* In7GaO12 (001) (space group C2/c), terminated by In over In2O6, from the bulk band edges: DFT (r2SCAN) ionization potential 6.16 eV
* hafnium zirconate (HfZrO4) (space group Pc), Ga–Mg defect pair (Ga_{Hf}–Mg_{Hf}), ordered alloy: hybrid DFT (HSE06) (remark: the host may rearrange around Ga_Hf–Mg_Hf(+1); the host may rearrange around Mg_Hf(+1); a lower state of Mg_Hf(+1) may be missing) binding energy (positive if they attract) (Ga_Hf(0) + Mg_Hf(+1) → Ga_Hf–Mg_Hf(+1)) 1.04 eV
* Ti6CO3N2 (20-1) (space group C2/m), terminated by half a plane of O over 3 Ti: DFT (r2SCAN) outer atoms move out from slab middle (O) -0.25 Å
* (CrxNb1−x)2GaC (x = 0.25) (space group P63/mmc), random solid solution: DFT (r2SCAN) mixing energy 38.7 meV/atom, interaction parameter 0.413 eV per shared site, density 7.39 g/cm³, volume above Vegard's law 0.8 %
* TiCuB (110) (space group Cmcm), terminated by half a plane of Ti over Cu: DFT (r2SCAN) work function 3.62 eV
* 4H-carborundum, Si-site Al, Wyckoff position 2b at (1/3, 2/3, 0.25): r2SCAN with HSE06 band edges (remark: further charges may be stable) unpaired electrons (charge 0) 1, unpaired electrons (charge -1) 0.00
* alpha-calcium difluoride, Ca-site Na, at the allowed chemical potentials that minimize its formation energy: r2SCAN with HSE06 band edges (remark: further charges may be stable) formation energy with Fermi level at valence band top (charge 0) 0.58 eV, formation energy with Fermi level at valence band top (charge -1) 3.19 eV
* VxTi1−xO2 (x = 0.75) (space group C2/m), random solid solution: hybrid DFT (HSE06) calculated band gap 1.92 eV
* InAl4Sb5 (space group Imm2), (110) surface, ending in In over Sb and, on the other side, ending in Sb over Al, Sb, Al, Sb and Al: r2SCAN+rVV10 mean surface energy 0.88 J/m², mean tensile surface stress averaged over directions 1.3 N/m
* hexagonal-diamond germanium (space group P63/mmc), interstitial Cu atom, at the allowed chemical potentials that minimize its formation energy: r2SCAN with HSE06 band edges formation energy with Fermi level in mid gap 1.90 eV
* Zn5SeS4 (space group I-4m2), vacant Zn site, Wyckoff 4e, x = 0, y = 0, z = 0.2: r2SCAN with HSE06 band edges (remark: further charges may be stable) transition level above valence band (+2/0) 0.37 eV, transition level below conduction band (+2/0) 2.67 eV, transition level above valence band (-1/-2) 1.35 eV, transition level below conduction band (-1/-2) 1.69 eV
* Na2UO2(BO3) (space group Cmcm), (100) surface, terminated by Na (out of NaO) over O (out of NaO) and UO3B, from the bulk band edges: r2SCAN+U ionization potential 2.08 eV
* cubic yttrium(III) oxide, Ca–vacancy defect pair (Ca_{Y}–Va_{O}): PBE0 (remark: at or just beyond a band edge in HSE06) transition level above valence band (-1/-2) 6.10 eV, transition level below conduction band (-1/-2) 0.28 eV
* Sr3Pd3Zn (001) (space group Cmcm), terminated by Sr over Pd and, on the other side, terminated by SrPd over Sr: DFT (r2SCAN) mean surface energy 0.72 J/m², mean tensile surface stress averaged over directions 0.9 N/m
* alpha-Y2TiO5, Y-site Zr, 4c site (0.14, 0.25, 0.56): r2SCAN with HSE06 band edges (remark: further charges may be stable) unpaired electrons (charge +1) 0.00, unpaired electrons (charge 0) 1
* zinc telluride (ZnTe) (space group F-43m), Zn-site La: r2SCAN+rVV10 with HSE06 band edges (remark: further charges may be stable) unpaired electrons (charge +1) 0.00, unpaired electrons (charge 0) 1
* MnW2Cl10 (space group C2/c): r2SCAN+U+rVV10 exfoliation energy 12.2 meV/Å², exfoliation energy 52 meV/atom, exfoliation energy from a better stacking 12.7 meV/Å²
* Sr2AlGeP (space group P21/m), P-site C: hybrid DFT (HSE06) transition level above valence band (0/-1) 0.27 eV, transition level below conduction band (0/-1) 0.41 eV
* barium fluorozirconate (BaZrF6) (space group Cmme), F-site O, defect at 8m (0, 0.07, 0.16), formation energy minimized over allowed chemical potentials: r2SCAN with HSE06 band edges (remark: further charges may be stable) formation energy with Fermi level in mid gap 1.48 eV
* Ca3VN3 (space group Cmcm), vacant N site, 8g site at (0.19, 0.62, 0.25), under growth conditions most favorable to the defect: r2SCAN with HSE06 band edges formation energy with Fermi level in mid gap 0.93 eV
* Ag2BeGeSe4 (space group I-4), Ge-site Sb: r2SCAN with HSE06 band edges zero phonon line (hole capture at charge 0) 0.93 eV, relaxation energy (hole capture at charge 0) 0.28 eV, mean phonon energy (hole capture at charge 0) 23 meV, lower bound on the Huang Rhys factor (hole capture at charge 0) 12.2, classical barrier to nonradiative capture (hole capture at charge 0) 0.37 eV, emission peak if radiative (hole capture at charge 0) 0.65 eV
* rhombohedral Sb2Te3 (space group R-3m), Sn on Sb's site, in the growth that favours it most: r2SCAN+rVV10 with HSE06 band edges formation energy with Fermi level in mid gap -0.23 eV
* FeTi3S6 (10-10) (space group P-31c), terminated by half a plane of Fe2S4 over Ti3S4: DFT (r2SCAN) tensile surface stress averaged over directions -0.3 N/m
* Cd2ZnO3 (space group Imm2), Cd on the Zn site, at the allowed chemical potentials that minimize its formation energy: r2SCAN with HSE06 band edges formation energy with Fermi level in mid gap 0.34 eV
* dzharkenite (iron diselenide), (110) surface, terminated by half a plane of Se over FeSe and Se, from the bulk band edges: hybrid DFT (HSE06) ionization potential 6.05 eV
* β-trisilicon tetranitride, interstitial S diffusion, charge state -2: RPA+ on r2SCAN's orbitals (remark: this method missed its lab check) migration barrier (along [0 0 1]) 0.09 eV
* Gd3NbO7 (space group C2221), neutral vacant O site, Wyckoff position 8c at (0.2, 0.38, 0.48), O-rich limit: DFT (r2SCAN) formation energy 5.70 eV
* germylpotassium (KGeH3) (space group P21/m), Ge-site Ga: r2SCAN with HSE06 band edges (remark: further charges may be stable) transition level above valence band (+1/-1) 1.93 eV, transition level below conduction band (+1/-1) 1.18 eV
* Ba2LaNbO6 (space group C2/m), La-site Zr: hybrid DFT (HSE06) transition level above valence band (+2/+1) 0.57 eV, transition level below conduction band (+2/+1) 4.01 eV
* hexagonal Mn3Sn, isolated Sc solute atom: DFT (r2SCAN) (remark: it replaces Mn) heat of solution at saturation 0.61 eV, change of volume 8.6 Å³ per solute atom, solute moment 0.3 μB
* Lu2BiO2 (001) (space group I4/mmm), terminated by half a plane of Bi over Lu: DFT (r2SCAN) tensile surface stress averaged over directions 0.2 N/m
* D022 TaNi3 (101) (space group I4/mmm), terminated by Ni over Ni and Ta: DFT (r2SCAN) work function 4.47 eV